Calculated properties

Within DFT (PBEsol), Co at the Σ9 (221)[1-10] symmetric tilt grain boundary in fcc Ir (substituting for Ir, 1.13 solute atoms per nm²) is found to have a magnetic moment of the Co solute of 1.51 μB.